Computed values

Q: What does r2SCAN give for Ba3SrTc2N6 in P-3m1?
A: The mean Bader charge (Ba) is 1.49 e, the mean Bader charge (Sr) is 1.55 e, the mean Bader charge (Tc) is 1.18 e and the mean Bader charge (N) is -1.40 e.

Task: estimate the r²SCAN+rVV10 result for ZnGa2Te4 in P-42m.
Answer: mean Bader charge (Zn) 0.55 e, mean Bader charge (Ga) 0.69 e and mean Bader charge (Te) -0.48 e

Q: What does r²SCAN+rVV10 give for Ca4Bi3 in I-43d?
A: The mean Bader charge (Ca) is 1.37 e and the mean Bader charge (Bi) is -1.82 e.

Task: estimate the r²SCAN+U+rVV10 result for Rb2WBr4Cl2 in C2/m.
Answer: mean Bader charge (Rb) 0.87 e, mean Bader charge (W) 1.95 e, mean Bader charge (Br) -0.61 e and mean Bader charge (Cl) -0.63 e